Calculated properties

According to r²SCAN+rVV10, Er-doped tetragonal (P42/nmc) ZrO2 with Er on 6.25% of cation sites and compensating vacancies on 1.56% of O sites (epitaxial constraint: polar phase (111), biaxial strain 0%, orientation of lowest energy for this phase, 1 SQS, Zr30Er2O63) has a mean Bader charge of Er of 2.23 e, a mean Bader charge of Zr of 2.69 e and a mean Bader charge of O of -1.35 e.